Calculated properties

chlorine-passivated germanium (001) surface with 2×1 periodicity, neutral Te atom on Ge's site, 1.28 nm² supercell | r2SCAN+rVV10 (remark: this method missed its lab check; includes a rearrangement of the surface) | E_seg(9→3), site below a dimer row, negative = favourable -1.02 eV